{"formula": "Ta5TiN3", "sg": "Cm", "xc": "RPBE", "remark": "doubtful: it includes the strain energy of another functional's geometry", "formation energy [eV/atom]": -0.90}
{"formula": "honeycomb-ordered Na3SbNi2O6", "xc": "DFT (r2SCAN)", "largest spin moment on one atom [μB]": 1.660}
{"formula": "hexagonal CuBi intermetallic", "sg": "P63/mmc", "case": "+1.2% [1-100] uniaxial strain", "xc": "PET-MAD-S 1.6 (machine-learned potential)", "energy relative to the unstrained cell [meV/atom]": 0.694, "uniaxial stress, positive in tension [GPa]": 0.879}
{"formula": "orthorhombic CuSn4 intermetallic", "sg": "Ccce", "xc": "DFT-PBEsol", "lattice constant a [Å]": 6.289, "lattice constant b [Å]": 11.82, "lattice constant c [Å]": 6.278, "density [g/cm³]": 7.662, "mean distance to the nearest neighbour [Å]": 2.754}